ruthenium iridium nickel silicide RuIr2NiSi8 in Cmmm, Zn_Ir, 1-in-4 replacement by DFT-r2SCAN → energy of substitution 2.62 eV
indium gallium oxide InGaO3 in R-3, (0001) surface plane, d_slab = 4.7 Å by DFT (LDA) → surface formation energy 1.48 J/m^2
3R-NbS2 in R3m by rev-vdW-DF2 → volume 19.2 Å3/atom
Ti3WCN in Imm2 by DFT-PBE → unit cell dimension a 4.144 Å, b 4.284 Å, c-axis lattice parameter 8.707 Å, calculated density 7.593 g/cc, mean nearest-neighbour (NN) spacing 2.052 Å, shortest interatomic contact 2.015 Å
MgCd2S2Se in Cm, P_S (next to 3 Cd and 1 Mg), 1 in every 8, with -2.4% equibiaxial strain parallel to (11-20) in the ordered crystal's frame by DFT-PBEsol → energy of substitution 2.54 eV
CdInAlO4 in Imma, P substituting for O (next to 1 Al, 1 Cd and 2 In), 1 in 16 by MACE-MPA-0 (machine-learned potential) → energy of substitution 5.60 eV
B1 InP, (001) surface plane, d_slab = 8.3 Å by DFT-PBEsol (remark: doubtful: it includes the strain energy of another functional's geometry) → surface formation energy 0.54 J/m^2; vs lab value: InP (F-43m): surface energy 0.86 J/m² ((110) face, fracture surface energy)
NaLiN2O6 in R-3 by MACE-MPA-0+D3(BJ) (machine-learned potential) → volume 11.2 Å3/atom
face-centered tetragonal In, (001) surface plane, d_slab = 4.5 Å by DFT-PBEsol → density of electronic states g(E) within roughly 0.2 eV on either side of the Fermi level 0.699 states/eV per atom
Si2GeN4 in P21/m by PBE+D3 (remark: doubtful: it includes the strain energy of another functional's geometry) → formation enthalpy -0.81 eV/atom
B2 NiAl in Pm-3m, Pb substituting for Al, 1 in 16 by PET-OMAD-S (machine-learned potential) → energy of substitution 2.87 eV
CuPt-ordered In2AsSb in R3m, (11-20) surface, 8.9 Å film by DFT-PBEsol → surface formation energy 0.44 J/m^2
strontium silicide SrSi2 in P-3m1, (11-20) surface plane, d_slab = 4.0 Å by vdW-DF-cx → WF 3.46 eV
LiCu2Sn in P63/mmc, (10-10) surface, 10.9 Å film by DFT (LDA) → mean nearest-neighbour (NN) spacing 2.442 Å, film thickness (nucleus to nucleus) 9.799 Å, shortest interatomic contact 2.351 Å
beta-GaTe, freestanding sheet, 1 monolayer by DFT (LDA) → formation enthalpy -0.26 eV/atom
Zn4S3Te in P3m1 by DFT-PBEsol → lowest zone-center optical phonon frequency (negative if imaginary) 42.89 1/cm